We ran r²SCAN on LaBiCu2O2Se2 (P4mm) and found that its G-modulus is 28.4 GPa, its E-modulus is 76.4 GPa, its Poisson's coefficient ν is 0.34, its theoretical density is 7.78 g cm⁻³, its B is 79.7 GPa and its universal anisotropy index A^U is 1.3.
We ran r²SCAN+U on O24P6TiV5 (P1) and found that its G-modulus is 54.7 GPa, its E-modulus is 147 GPa, its Poisson's coefficient ν is 0.34, its theoretical density is 3.34 g cm⁻³, its B is 150 GPa and its universal anisotropy index A^U is 0.22.
When La2Rh2Ir3B4 (Fmmm) is calculated with r²SCAN, the G-modulus is 106 GPa, the E-modulus is 272 GPa, the Poisson's coefficient ν is 0.28, the theoretical density is 11.6 g cm⁻³, the B is 207 GPa and the universal anisotropy index A^U is 0.15.
When double perovskite CoLa2O6Ti is calculated with r²SCAN+U, the G-modulus is 74.3 GPa, the E-modulus is 194 GPa, the Poisson's coefficient ν is 0.30, the theoretical density is 6.45 g cm⁻³, the B is 164 GPa and the universal anisotropy index A^U is 0.15.